formula & space group & case & method & remark & result \\
\hline
Cd4HgS4Te(010) surface & Cm, #8 & 4.2 Å thick & r2SCAN & - & ionization potential 5.95 eV \\
3R-LaCuO2 & - & point defect Er_{La}, 1 out of 13 & PBEsol & - & net spin moment of the cell 3 μB; largest spin moment on one atom 2.803 μB \\
Ca4NiO6 & R-3c, #167 & point defect Co_{Ni}, 1 out of 4 & HSE06 & doubtful: it includes the strain energy of another functional's geometry & substitution energy -0.43 eV \\
PdAu3Cu2In3 & P-62m, #189 & point defect Au_{In}^0, 27-atom supercell, referenced to the pure elements & PET-OMat-S (machine-learned potential) & - & formation energy 0.18 eV \\
Sn4Cd4S4TeSe3 & Fmm2, #42 & - & PBEsol & - & energy of mixing from SnCdSSe and SnCdSTe in the Pmmn structure 4.250 meV/atom \\
orthorhombic magnesium germanium nitride & Pna21, #33 & point defect Co_{Ge}, 1 out of 8 & LDA & doubtful: it includes the strain energy of another functional's geometry & substitution energy 3.79 eV \\
LaAuZn2In & I-4m2 & - & SevenNet-l3i5 (machine-learned potential) & - & lowest optical phonon at the zone centre (negative if imaginary) 47.88 cm⁻¹ \\
Cu2CdSnS3Se & Cm, #8 & point defect Al_{Sn}, 1 out of 4 & r²SCAN+D3(BJ) & - & substitution energy -1.63 eV \\